At the HSE06 on r2SCAN geometries level, an In atom (neighbours O at 2.05, 2.16, 2.19 and 2.37 Å; nearest metal Zn at 2.95 Å; 2.04 Å from the defect) at an O vacancy holding one H (charge 0; as H on metal; the missing O was bonded to 1 In, 1 Ga and 1 Zn; nearest metals Ga at 2.0 Å, In at 2.0 Å, Zn at 2.1 Å, Zn at 2.8 Å and Ga at 3.0 Å) in amorphous InGaZnO₄ quenched at 3 K/ps (remark: not checked against measurements; a learned potential made the glass; it may ionize in a larger cell; this method's Ga and In couplings were 30 to 70% too small in two measured radicals; the isotropic part lacks core polarization; this form is never the stable one in HSE06) shows an A_iso(¹¹⁵In) of 1725 MHz, a principal value of A(¹¹⁵In) with the smallest magnitude of 1688 MHz, a ¹¹⁵In hyperfine interaction along the principal axis of second-strongest coupling of 1690 MHz and a ¹¹⁵In hyperfine interaction along the principal axis of strongest coupling of 1798 MHz.